Computed values

We ran r²SCAN+rVV10 shifted to the HSE06 gap on SeBrCl3 (Cc) and found that its energy at which direct absorption first reaches 1 per micrometre is 3.37 eV, its calculated absorption threshold measured from the band-gap energy is 0.11 eV, its energy at which direct absorption first reaches 10 per micrometre is 3.57 eV, its 589 nm absorption coefficient due to k-conserving transitions is 0.00 per μm and its ideal PCE at 0.5 μm absorber thickness (direct transitions only) is 1.8 %. We ran r²SCAN+rVV10 on Cs5Sb2Br12 (C2/m) and found that its g(E_F) is 0.34 per eV per atom. We ran r²SCAN shifted to the HSE06 gap on Sr15Pd5O24 (R32) and found that its n_o(589 nm) is 2.20 and its c-axis refractive index at 589 nm is 2.30. We ran r²SCAN+rVV10 on C10H18O10Sr (P-1) and found that its electron effective mass parallel to the layers is 11 mₑ, its density of states effective mass for electrons is 10 mₑ, its effective density of states for electrons at room temperature is 7.9e+20 per cm³, its energy distance from the lowest conduction band to the next is 0.00 eV, its valence-band hole effective mass is 8.1 mₑ and its in-plane hole mass is 5.4 mₑ. When Mg4Au5Ga (P4/mmm) is calculated with DFT (r2SCAN), the reflectivity (450 nm) is 85 %, the reflectivity (550 nm) is 85 %, the reflectivity (633 nm) is 84 % and the reflectivity (650 nm) is 84 %. When Cs3NaBe2H8 (P-3m1) is calculated with r²SCAN shifted to the HSE06 gap, the n_o(589 nm) is 1.75 and the c-axis refractive index at 589 nm is 1.72. When C9H10N4O2S (P-1) is calculated with r²SCAN+rVV10, the m_h* at 11° from [1−11] is 2.2 mₑ, the effective hole mass along a direction 24° from the a axis is 2.7 mₑ and the m_h* at 7° from [1−1−1] is 26 mₑ. We ran DFT (r2SCAN) on hexagonal Co2Ge (P63/mmc) and found that its resistivity–mean free path product along the worst axis is 18.3 ×10⁻¹⁶ Ω m².